Calculated properties

When rubidium rhodium oxide (Rb4RhO4) [C2/m] is calculated with hybrid DFT (HSE06) (remark: doubtful), the electron effective mass is 3.03 mₑ.

When BaMgPd2In2 intermetallic [P-3m1] is calculated with DFT-LDA (remark: without LO-TO splitting), the highest phonon wavenumber at q = 0 (without LO–TO splitting) is 248 1/cm.

When Sr2GeI6 [R-3m] is calculated with optB88-vdW, the atomic volume is 41 A^3/atom.

We ran hybrid DFT (HSE06) on θ-aluminum(III) oxide [C2/m] ([100] axis strained uniaxially by +0.8%) and found that its calculated Eg is 6.6 eV. As measured, unstrained Al2O3 (θ, C2/m) has a band gap of 7.4 eV.

When BeCd2SeTe2 [P3m1] is calculated with PET-OMAD-S (machine-learned potential), the formation energy is -0.4 eV per atom.

When CdMg2S2Se [Cmc2_1] is calculated with DFT (PBEsol), the isotropic aggregate VS is 2.183 km s⁻¹ and the Debye temperature from elastic wave velocities is 252.7 K.

When TiIrRuCu intermetallic [Pmmm] is calculated with hybrid DFT (HSE06), the average DOS within approximately ±0.2 eV of the Fermi level is 0.603 states/eV per atom and the mean magnitude of the group velocity on the Fermi surface is 4.660 10⁵ m/s.

When Ac4Se3STe2 [Cm] (-0.5% uniaxial strain along [010]) is calculated with DFT (PBEsol) (remark: without LO-TO splitting), the highest phonon wavenumber at q = 0 (without LO–TO splitting) is 229 1/cm.

When rubidium zinc phosphide (RbZn4P3) [R-3m] is calculated with DFT (r2SCAN), the formation energy is -0.4 eV per atom.

When calcium chloride (CaCl4) [P-1] is calculated with hybrid DFT (HSE06), the calculated direct band gap is 4.003 eV.

We ran hybrid DFT (HSE06) on Sr2Au3Pb [R-3m] (on the lattice of Sr2Au3Ge) (remark: doubtful) and found that its average DOS within approximately ±0.2 eV of the Fermi level is 0.352 states/eV per atom.

We ran DFT (PBEsol) on Ca3CoC4 [C2/m] (+1% biaxial strain in the (100) plane) and found that its atomic volume is 15 A^3/atom.